Computed values

crystal  space group  case  method  remark  result  measured
In2Pt8Mg  Immm  -  DFT (r2SCAN)  -  mean atomic volume 16.8 Å³ per atom  -
CaRuPdSi2  I-4m2  -  DFT (r2SCAN)  -  DOS at the Fermi level 0.30 per eV per atom  -
BaCuP  P-6m2  -  DFT (r2SCAN)  -  ħω_p 0.64 eV; square root of the mean-square Fermi velocity 2.24 ×10⁵ m/s; product of resistivity and mean free path 311 ×10⁻¹⁶ Ω m²; lowest free-carrier plasma energy 0.30 eV; ħω_p (max) 0.76 eV; ρλ along the most favorable axis 234 ×10⁻¹⁶ Ω m²  -
BeLaRbSe3  Cmcm  -  r2SCAN+rVV10  -  convex hull distance ΔE_hull 81 meV/atom; energy of cohesion 4.47 eV atom⁻¹; calculated density 4.40 g/cm^3  -
Zr4GeP2  Cmcm  -  DFT (r2SCAN)  -  formation energy from the elements -1.20 eV atom⁻¹  -
Tl2Te  C2/c  -  r2SCAN+rVV10  -  formation energy from the elements -0.34 eV atom⁻¹  formation enthalpy -19.2 kcal/mol, or -0.278 eV/atom (298 K)
In2Zn4La3  C2/m  -  DFT (r2SCAN)  -  main component Vzz of the EFG tensor at In 8.65 ×10²¹ V/m²; asymmetry parameter η of the In EFG tensor 0.03; magnitude of e²qQ/h at the In site 161 MHz; highest nuclear quadrupole resonance frequency of indium 26.9 MHz  -
Ca5CdPb3  P63/mcm  -  DFT (r2SCAN)  -  nearest-neighbour bond length d(Ca–Cd) 3.21 Å; nearest-neighbour bond length d(Ca–Pb) 3.23 Å  -
PuSb  Fm-3m  -  r2SCAN+rVV10  -  ε″ (interband, 0.5 eV) 24; ε″ (interband, 0.75 eV) 19; ε″ (interband, 1 eV) 14; ε″ (interband, 1.25 eV) 13; ε″ (interband, 1.5 eV) 13; ε″ (interband, 2 eV) 12  -
Ag3CuSr2  Fmmm  -  DFT (r2SCAN)  -  average net Bader charge per Sr atom 1.39 e; average net Bader charge per Cu atom -0.52 e; average net Bader charge per Ag atom -0.75 e  -
Zn2Ni5Ge  I4/mmm  -  DFT (r2SCAN)  metallic, and in good metals electrons carry most of the heat  K/μ 2.61; longitudinal acoustic velocity 5.58 km s⁻¹; transverse speed of sound 2.81 km s⁻¹; Debye velocity 3.15 km s⁻¹; Debye temperature 418 K; minimum lattice thermal conductivity 1.2 W/m-K  -
InRh2SrGe  P4/nmm  -  DFT (r2SCAN)  -  ε″ (interband, 3 eV) 9.0; ε″ (interband, 5 eV) 4.4  -
VPbF6  P-1  -  r2SCAN+U  -  nearest-neighbour bond length d(V–F) 1.83 Å; nearest-neighbour bond length d(Pb–F) 2.47 Å  -
Rh2PtIn  P4/mmm  -  DFT (r2SCAN)  -  nearest-neighbour bond length d(Rh–In) 2.77 Å; nearest-neighbour bond length d(Rh–Pt) 2.77 Å  -
Fe4ErB  P6/mmm  -  DFT (r2SCAN)  -  ε″ (interband, 3 eV) 14; ε″ (interband, 5 eV) 6.8  -
Bi2Rh2Mg  Pmmn  -  DFT (r2SCAN)  -  nearest-neighbour bond length d(Rh–Bi) 2.76 Å; nearest-neighbour bond length d(Mg–Rh) 2.80 Å  -
C12H13CsO9  P-1  -  hybrid DFT (HSE06)  -  calculated E_gap 5.57 eV  -
Zn4Ag4Sr3  Immm  -  DFT (r2SCAN)  -  volume-normalized absorption cross section of a small nanosphere in water (400–700 nm) 27 μm²/μm³; volume-normalized absorption cross section of a small nanosphere in water (700–1350 nm) 4.1 μm²/μm³  -
SrCoNpO5  C2/c  237Np Mössbauer spectrum  DFT (r2SCAN)  -  neptunium isomer shift referenced to NpAl2 -60 mm/s  -
Sn8Ag4Ba3  C2/m  -  DFT (r2SCAN)  -  average net Bader charge per Ba atom 1.29 e; average net Bader charge per Ag atom -0.43 e; average net Bader charge per Sn atom -0.27 e  -
Zn7S2O18H10  P-1  -  DFT (r2SCAN)  -  electronic band gap at the r2SCAN level without SOC 3.69 eV  -
AgCaF6  P-1  -  DFT (r2SCAN)  -  effective mass of electrons at an angle of 10° to [111] 5.1 m₀; effective mass of electrons at an angle of 7° to [01−1] 6.7 m₀; electron effective mass at 21° from the a axis 48 m₀  -
Hf3Se4  P63/m  -  DFT (r2SCAN)  -  nearest-neighbour bond length d(Hf–Se) 2.66 Å  -
Ga2Ni7Ge2  P-6m2  -  DFT (r2SCAN)  -  nearest-neighbour bond length d(Ni–Ga) 2.28 Å; nearest-neighbour bond length d(Ni–Ge) 2.28 Å; dNN(Ni–Ni) 2.45 Å  -